Calculated properties

[CCSD(T)//ωB97X-D3(BJ)] MoS + Cl⁻ channel of DEA to gaseous MoSCl (remark: not checked against measurements; some of this molecule's thresholds have a large triples correction): minimum energy thermochemically required for the reaction at 0 K = 0.97 eV
[DD-PBE0 + transition-state theory with r2SCAN prefactors] vacant O site in amorphous InGaZnO4 (270 K/ps quench), model 5 (168 atoms/cell) (remark: a learned potential made the glass; not checked against measurements; corrected for the glass's own relaxation; a lower path may be missing): log10 diffusion coefficient (cm²/s) of the defect with charge +2 at T = 100 °C = -15.6, log10 diffusion coefficient (cm²/s) of the defect with charge +2 at T = 200 °C = -12.9, log10 diffusion coefficient (cm²/s) of the defect with charge +2 at T = 300 °C = -11.1, log10 diffusion coefficient (cm²/s) of the defect with charge +2 at T = 400 °C = -9.9
[HSE06 on r2SCAN+rVV10 geometries] AbBcA BaCcB structure of bilayer α-In2Se3 with octahedral sides in and tetrahedral sides out, anion sites in capitals, lowest plane first, at a biaxial strain of +2% (remark: not checked against measurements): computed E_gap = 1.2 eV
[PBE0-D3(BJ)//ωB97X-D3(BJ)] AlHCl + Cl⁻ channel of DEA to gaseous AlHCl2 (remark: not checked against measurements): minimum energy thermochemically required for the reaction at 0 K = 1.40 eV
[rev-vdW-DF2] adsorbed Cu2 cluster on the basal plane of monolayer 1T-PtSe2, best structure from the search, no reaction with the substrate (remark: the same calculation in r2SCAN+rVV10 missed its lab check): binding energy per atom relative to isolated adatoms (positive = bound) = 0.11 eV, adatom detachment energy (one atom, final state an isolated adatom) = 0.23 eV, energy per atom relative to the bulk metal = 1.66 eV, Eb = (E_slab + n E_atom − E_cluster/slab)/n = 1.93 eV
[r2SCAN on r2SCAN+rVV10 geometries] freestanding HfO2 membrane with (110) faces and 12 cation layers, derived from the polar oIII polymorph (Pca2_1), polar axis along c, clean surfaces (remark: not checked against measurements): surface energy σ (mean of both faces) = 1.8 J/m2, ΔE vs. bulk monoclinic (P21/c) = 407.9 meV per cation, energy of the parent bulk crystal relative to the bulk monoclinic (P21/c) phase = 61.7 meV per cation, size of the vacuum-level shift from one face to the other = 0.01 eV
[PW6B95-D3(BJ)//ωB97X-D3(BJ)] reaction of ScCl3 with SiH2Cl2 to form Sc(SiHCl2)Cl2 and HCl in the gas phase (remark: not checked against measurements): molar reaction enthalpy ΔrH at T = 298 K = 146.9 kJ/mol
[r2SCAN] O vacancy with 2 added F atoms near the amorphous HfO2/amorphous SiO2 interface, at a depth of 1.2 Å in amorphous HfO2 from interface 1 (remark: one site in one model; shallow levels aren't counted; includes a wider rearrangement of the stack): only stable charge state within the gap of amorphous HfO2 = 0.00 e
[ωB97M-V//ωB97X-D3(BJ)] gaseous MoO(Me-amd)2, name: bis(N,N'-dimethylacetamidinato)oxomolybdenum: energy change of the cation on relaxation from the neutral geometry = -0.21 eV
[HSE06 on r2SCAN+rVV10 geometries] wurtzite AlN alloyed with Zn and Ti at 8.33% and 8.33% of the cation sites, respectively, fully relaxed, one Al40Zn4Ti4N48 SQS, lowest unconstrained polarization switching pathway found for 48 f.u. (remark: not checked against measurements): ferroelectric switching barrier = 77.1 meV per formula unit
[r2SCAN+rVV10] S on N's site in free-standing monolayer h-BN (remark: such values missed their lab check): (1+/0) defect level above the top of the valence band = 2.69 eV, Fermi-level position of the +1/0 charge-state transition, with the vacuum level as zero = -3.35 eV, (0/1-) defect level above the top of the valence band = 4.30 eV, Fermi-level position of the 0/-1 charge-state transition, with the vacuum level as zero = -1.74 eV
[r2SCAN+rVV10] wurtzite AlN with Zn on 4.17% of the cation sites and Ta on 2.08% of the cation sites, stress-free, one quasi-random Al45Zn2TaN48 cell (remark: this method missed its lab check): optical dielectric constant normal to the c-axis = 4.35, out-of-plane optical dielectric constant (parallel to c) = 4.58
[PBEsol] wurtzite AlN with Lu on 8.33% of the cation sites, (0001) film at -1% biaxial strain, one quasi-random Al44Lu4N48 cell (remark: not checked against measurements): a-axis length = 3.133 Å, unit-cell edge c = 5.053 Å
[ωB97M-V//ωB97X-D3(BJ)] dissociative ionization of gaseous RhF3 into RhF2 + F⁺ + 2 e⁻ by electron impact (remark: not checked against measurements): minimum energy thermochemically required for the reaction at 0 K = 19.83 eV
[PBE0-D3(BJ)//ωB97X-D3(BJ)] gas-phase protolysis Ir(EtCp)(cod) + N2H4 → Ir(NH2NH)(cod) + EtCpH, EtCpH: 1-ethylcyclopentadiene, cod: 1,5-cyclooctadiene (remark: the same calculation in ωB97M-V missed its lab check on activation energies; the saddle lies below the separated products): activation enthalpy at 298 K relative to the separated reactants on the singlet surface = 112.5 kJ/mol
[CCSD(T)//ωB97X-D3(BJ)] gas-phase dissociative ionization e⁻ + ZnH(OMe) → ZnH⁺ + OCH3 + 2 e⁻ (remark: not checked against measurements): minimum energy thermochemically required for the reaction at 0 K = 11.69 eV
[r2SCAN] monoclinic ZrO2 (P21/c), F on O's site, charge +1, on the O site with 3 Zr at 2.05 to 2.16 Å: net atomic charge from Bader analysis for one O atom 4.1 Å from the center of the defect = -1.35 e, O Bader charge (mean of 2 atoms, 4.3 Å from defect centre) = -1.35 e
[r2SCAN] the Ni adatom on Ni/Si-terminated fluorite NiSi2(110), ideal cut (remark: not checked against measurements; this ideal face wouldn't be stable in equilibrium): attempt frequency ν0 (Vineyard) along [-110] = 0.37 THz, magnitude of the imaginary frequency at the saddle point, along [-110] = 2.8 THz
[r2SCAN] P at the Ru(0001)/Si-terminated 3C-SiC(111) coincidence interface, areal solute density 1/0.76 nm⁻², commensurate 4:3 surface cells, θ = 30°, ε(SiC) = 1.4%, 1.4% (remark: not checked against measurements; an idealized interface, with no sites tried inside the SiC): E_seg^FS, solute from a bulk substitutional site in Ru to the Ru fracture surface (negative = binding) = -2.63 eV
[ωB97M-V//ωB97X-D3(BJ)] the gas-phase dissociation GaCl2(NEtMe)⁺ → GaCl2⁺ + NEtMe (remark: not checked against measurements): E_diss at 0 K = 2.98 eV
[DD-r2SCAN] wurtzite GaN (P63mc), Ca on Ga's site next to interstitial H, net spin 1 μB at charge +1 and 0 μB at charge 0: (1+/0) defect level above the top of the valence band = 0.33 eV, (1+/0) defect level below the bottom of the conduction band = 3.36 eV
[harmonic transition-state theory on r2SCAN+rVV10//rev-vdW-DF2] splitting of Ti(CH3)I3* into TiI3* and CH3* on Al-terminated γ-TiAl(110) (remark: the same calculation in rev-vdW-DF2 missed its lab check on barriers; the energy of spin polarization is rev-vdW-DF2's; the slab's lower magnetic state isn't used): log10(kf/s⁻¹) at 200 °C = 7.9, log10(kf/s⁻¹) at 300 °C = 8.9, log10(kf/s⁻¹) at 400 °C = 9.6, log10 of the reverse rate constant in s⁻¹ at 300 °C, per site at unit coverages = 9.5
[r2SCAN+rVV10] HfI4 adsorbed on amorphous Si3N4 with 4.3 NH2 and 4.3 NH per nm², molecular adsorption, coverage 0.86 nm⁻² (remark: one small patch, and a learned potential made the glass; the surface is metastable, as it has a lower form; at best metastable, as a reacted form is lower in r2SCAN+rVV10): shortest bond from adsorbate Hf to surface N = 2.33 Å, N-H(surf)···I hydrogen bond length (shortest, H···I) = 2.76 Å, largest Δd(Hf-I) on adsorption = 0.211 Å
[r2SCAN] amorphous multicomponent oxide with In, Ga and Zn cations in a mole ratio of 1:1:2, O atom (bonded to 1 In, 1 Ga and 1 Zn; 3.29 Å from the defect) at an O vacancy (charge +2; the missing O was bonded to 1 Ga and 2 Zn; nearest metals Zn at 1.9 Å, Zn at 2.1 Å, Ga at 2.6 Å, Ga at 3.1 Å and Zn at 3.2 Å) (remark: such values missed their lab check; a learned potential made the glass): ¹⁷O quadrupolar coupling constant C_Q = 6.05 MHz, ηQ = 0.13
[r2SCAN with HSE06 band edges + a polaron self-interaction correction] rhombohedral ordered PbZr0.5Ti0.5O3 (R3m), point defect Al_Pb, at the 3a Wyckoff position, CN = 9 (O), d_avg = 2.77 Å, growth conditions most favourable for incorporation, Δμ(Al) = -4.53 eV, Δμ(Pb) = 0 eV, zero = pure element (remark: not checked against measurements): ΔEf(q = 0) with the Fermi energy at the VBM = 3.48 eV
[PBEsol] Ce-substituted Pca2₁ ZrO2, 6.25% of cation sites, (001) film, +2% biaxial strain, one Zr30Ce2O64 SQS (remark: not checked against measurements): computed E_gap (counting any defect levels) = 2.0 eV
[transition-state theory on HSE06-D3(BJ)//r2SCAN+rVV10] amorphous SiO2 with 4.1×10¹⁴ OH/cm², trimethylaluminium adsorbed on a full inhibitor layer of (dimethylamino)trimethylsilane (bound by SiMe3(NMe2) + H* → SiC3H9* + C2H7N; 2.8 per nm²), 1.45 nm² surface unit cell, gas-phase pressure of 10 Pa (remark: not checked against measurements; one patch of a glass that a learned potential made; the slab has a lower form; with estimated vibrations): log10 of the fractional coverage of physisorbed or chemisorbed intact molecules in equilibrium with the gas at 250 °C, not counting reactions = -6.6
[RPBE//rev-vdW-DF2] adsorbed BOC(CF3)(CHC(CF3)(O)) on Ir(111) (remark: the same calculation in rev-vdW-DF2 missed its lab check): formation energy w.r.t. BH3(g), H2O(g), CH4(g), HF(g) and H2(g) = 10.05 eV
[transition-state theory on ωB97M-V//r2SCAN+rVV10] amorphous TiO2 with 4.1×10¹⁴ OH/cm², H2O adsorbed on a full inhibitor layer of (dimethylamino)trimethylsilane (bound by SiMe3(NMe2) + H* → SiC3H9* + C2H7N; 3.4 per nm²), 1.46 nm² surface unit cell, gas-phase pressure of 10 Pa (remark: r2SCAN+rVV10 missed its lab check on layers' densities and losses; one patch of a glass that a learned potential made): log10 of the fractional coverage of physisorbed or chemisorbed intact molecules in equilibrium with the gas at 250 °C, not counting reactions = -7.3
[r2SCAN+rVV10] Hf(NEtMe)4 adsorbed on hydroxylated α-Al2O3(0001), with 15.3 bridging OH per nm², molecular adsorption, coverage 0.73 nm⁻²: deformation energy of the surface = 0.04 eV, ΔE_def of the adsorbate = 0.28 eV, interaction energy between the distorted adsorbate and distorted surface = -1.38 eV, non-local van der Waals contribution to the adsorption energy = -0.81 eV
[transition-state theory on HSE06-D3(BJ)//r2SCAN+rVV10 with a CCSD(T) cluster correction] Cl-covered Si(111), reaction GeH4(g) + Cl* → H* + GeH3Cl(g) (exchange with a surface group; the two bonds swap partners) at a surface Si atom, 1.15 nm² cell (remark: not checked against measurements): log10 of the gas-surface reaction rate in s⁻¹ per free site at a reactant gas pressure of 1 Torr and 400 °C = -14.9, log10 of the gas-surface reaction rate in s⁻¹ per free site at a reactant gas pressure of 1 Torr and 600 °C = -10.9, log10 of the gas-surface reaction rate in s⁻¹ per free site at a reactant gas pressure of 1 Torr and 800 °C = -8.3, log10 of the gas-surface reaction rate in s⁻¹ per free site at a reactant gas pressure of 1 Torr and 1000 °C = -6.5
[r2SCAN] cubic molybdenum (Im-3m), F_Mo–O_i pair (with F off-center), 108-atom host supercell, solutes separated by 2.23 Å, no host atom adjacent to both, 3 molybdenum atoms around F and 5 around O: relaxation volume difference ΔΩ_rel (pair minus sum of isolated defects) = -3.6 Å3, largest shift in position of any host atom = 0.23 Å, Bader charge on F = -0.77 e, minimum F-Mo distance = 2.10 Å, distance of the fluorine atom from its nominal lattice position = 1.25 Å, Bader charge on O = -1.17 e